Computed values

monoclinic ordered MoS0.5Se1.5 [P21/m, no. 11]
functional: PBE+D3(BJ)
lattice constant a: 5.613 Å
b lattice parameter: 3.243 Å
c: 12.60 Å
ρ: 6.673 g/cm³
average nearest-neighbour interatomic distance: 2.463 Å
angle β between the conventional lattice vectors a and c: 90.44 °

MoS2, neutral Mo vacancy (V_Mo) in a sheet, 36-atom simulation cell, biaxially strained in-plane by -2.4%
functional: PBE
electron affinity (EA): 5.4 eV

MnNi2 [I4/mmm], (110) surface, 9.3 Å film
functional: PBE
calculated band gap: 0.0 eV

orthorhombic BiSbSe2I2 [Pmc21, no. 26], atomically thin sheet, 1 monolayer
functional: PBE
ionization potential: 6.0 eV

trigonal Nb2WCN2 [P3m1, no. 156]
functional: r2SCAN
lattice constant a: 2.939 Å
c: 8.623 Å

8H-SiC, B-for-C substitution (B_C) (site 3 of 4), dopant: B, 12.5%
functional: PBE
lattice constant a: 3.108 Å
c: 20.68 Å
⟨dNN⟩ (dopant site, 4-fold coordination): 2.015 Å
per-atom volume change ΔV/V0: 2.514 %

orthorhombic CrO3 [Ama2, no. 40], neutral O vacancy (V_O) (site 1 of 3), calculated in a cell of 32 atoms
functional: rVV10
total magnetization of the cell: 2 μ_B
largest on-site spin moment: 0.686 μ_B

fcc Al(001) surface, slab thickness = 14.1 Å
functional: PBEsol
calculated band gap: 0.0 eV
measured: bulk Al (Fm-3m): band gap 0 eV (a metal, no gap)